| compound | space group | theory | remark | result |
|---|---|---|---|---|
| Ag₂BiSbTe₄ | P2/m, no. 10 | r2SCAN+rVV10 | - | Ag 4d orbital occupancy per atom 9.9; silver 4d band centre (filled states only, Fermi level at zero) -4.35 eV; Bi 6s orbital occupancy per atom 2.0; bismuth 6s band centre (filled states only, Fermi level at zero) -11.13 eV; Bi 6p orbital occupancy per atom 2.6; Sb 5s orbital occupancy per atom 1.9 |
| Rb₂PdI₃F | Amm2, no. 38 | r2SCAN+rVV10 | - | volume per atom 34.5 A^3/atom |
| HgSn₂Br₆ | C2/m, no. 12 | r2SCAN+rVV10 | - | closest Hg–Br contact distance 2.68 Å; closest Sn–Br contact distance 2.78 Å |
| LaGa₄Al | Cmcm, no. 63 | r²SCAN | - | volume per atom 20.2 A^3/atom |
| Mg₈Ni₂In | C2/m, no. 12 | r²SCAN | - | EFG tensor eigenvalue Vzz for In -2.56 ×10²¹ V/m²; electric field gradient asymmetry η at the indium nucleus 0.28; abs(CQ) for In 47.8 MHz; highest NQR transition frequency for In 7.92 MHz |
| WPt | Amm2, no. 38 | r²SCAN | - | density of electronic states at εF 0.58 per eV per atom |
| Bi₂FePd₃O₈ | P1̄, no. 2 | r2SCAN+U | - | ρλ along the worst axis 164 ×10⁻¹⁶ Ω m²; transport spin polarization Pt -13 % |
| La₄GaSn₃ | Pmm2, no. 25 | r²SCAN | - | average QTAIM atomic volume of La 27.0 Å^3; average QTAIM atomic volume of Ga 31.0 Å^3; average QTAIM atomic volume of Sn 37.1 Å^3 |
| Pr₂USe₅ | Pnma, no. 62 | HSE | 4f levels left out | calculated smallest valence-to-conduction band separation at the same k-point 1.43 eV |
| K₂Pr₄O₂Cl₉ | P2₁/m, no. 11 | r2SCAN+rVV10 | - | hole effective mass at 3° from the c axis 4.0 m0; hole eff. mass (b direction) 11 m0; hole eff. mass (3° from bc-plane normal) 19 m0 |
| Bi₂PtO₄ | P4/ncc, no. 130 | r²SCAN | - | ρ 9.95 g/cm3 |
| FrTmO2 | P63/mmc | r2SCAN shifted to the HSE06 gap | 4f levels left out | threshold energy for direct absorption of 1 per micrometer 4.31 eV; calculated excess of the optical onset over the energy gap 0.43 eV; threshold energy for direct absorption of 10 per micrometer 5.47 eV; α_dir(589 nm) 0.00 per μm; ideal solar conversion efficiency of a 0.5 micron thick PV cell without phonon-assisted absorption 0.0 % |